Simulation summary

Compound; System; Functional; Remark; Result
amorphous In-Zn mixed oxide with a molar In-to-Zn ratio of 1:1; O atom (bonded to 2 In and 2 Zn at 2.00 to 2.36 Å), melt-quench model no. 1, without defects; r2SCAN with semicore states; "such values missed their lab check; a learned potential made the glass"; quadrupole coupling C_Q of ¹⁷O -2.92 MHz
(010)-oriented β-Ga2O3 with a hydroxylated surface, 5.8 terminal and 5.8 bridge-bonded OH per nm²; "reaction O-GaMe2* → O-Ga(CH2)* + CH4 (hydrogen transfer between ligands; following O-H* + GaMe3 → O-GaMe2* + CH4; the grafted Ga is bonded to one O and one OH of the surface), 1.37 nm² surface cell"; transition-state theory on r2SCAN+rVV10; "not checked against measurements; a lower path may exist; other bonds change too"; "log10 of the rate constant of crossing the barrier in s⁻¹ (100 °C) -22.1; log10 of the rate constant of crossing the barrier in s⁻¹ (200 °C) -14.6; log10 of the rate constant of crossing the barrier in s⁻¹ (300 °C) -9.8; log10 of the rate constant of crossing the barrier in s⁻¹ (400 °C) -6.3"